tetragonal Ta₂MoIr in P4/mmm, no. 123 | DFT (r2SCAN) | mean atomic volume 16.3 Å³/atom
tetragonal RhPt₆Ag in P4/mmm, no. 123 | DFT (r2SCAN) | average Bader volume of Rh 13.3 Å3 | average Bader volume of Pt 16.0 Å3 | average Bader volume of Ag 13.4 Å3
trigonal CaBe₂As₂ in P3̄m1, no. 164 | DFT (r2SCAN) | B/G ratio 1.37 | speed of longitudinal sound waves 6.15 km s⁻¹ | shear sound velocity 3.74 km s⁻¹ | average sound velocity 4.13 km s⁻¹ | Debye characteristic temperature 473 K | lower limit of lattice thermal conductivity 1.1 W/mK
triclinic GdVO₃ in P1̄, no. 2 | r2SCAN+U | elastic constant C45 7.5 GPa | elastic constant C46 -18.1 GPa | elastic constant C56 -3.9 GPa
monoclinic Ba₃Zn₂Ga₃ in C2/m, no. 12 | DFT (r2SCAN) | Fermi-level density of states 0.52 per eV per atom
monoclinic C₁₆H₁₃NO₂S in Cc, no. 9 | r2SCAN+rVV10 | effective mass of holes at 11° to the ab-plane normal 1.2 mₑ | effective mass of holes at 11° to the a-axis 5.1 mₑ
tetragonal La₅Co₂Cu in I4/mcm, no. 140 | DFT (r2SCAN) | net magnetic moment μ 0.00 μB/atom
tetragonal ZrMoSi in I4/mmm, no. 139 | DFT (r2SCAN) | color coordinate L* 81 | a* (CIELAB colour) -2 | yellowness (b*) 6 | chroma (C*_ab) 6
LaCuAl6 in P4/mmm | DFT (r2SCAN) | real relative permittivity (n² − k²) at 633 nm 3.1 | imaginary part of the dielectric function at 633 nm 27
Ni5Ge3 in Cmmm | DFT (r2SCAN) | spectral extent of optical hyperbolicity 0.00 eV | ⟨ε_2^inter⟩ (800–2500 nm) 25
tetragonal Ba₂SrCaPt in P4/mmm, no. 123 | DFT (r2SCAN) | main component V_zz of the EFG tensor at Ba -7.70 ×10²¹ V/m² | η_Q(Ba) 0.17 | absolute value of the nuclear quadrupole coupling constant of barium 43.9 MHz | max. NQR freq. (Ba) 22.1 MHz | main component V_zz of the EFG tensor at Sr -7.66 ×10²¹ V/m² | η_Q(Sr) 0.00
monoclinic Na₃Pa₂TaN₆ in C2/m, no. 12 | DFT (r2SCAN) | number of electrons in occupied 6d states per Pa atom 1.9 | DOS-weighted average of E − E_VBM over occupied Pa 6d states -2.93 eV | number of electrons in occupied 5f states per Pa atom 1.6 | DOS-weighted average of E − E_VBM over occupied Pa 5f states -1.45 eV | number of electrons in occupied 5d states per Ta atom 2.8 | DOS-weighted average of E − E_VBM over occupied Ta 5d states -2.99 eV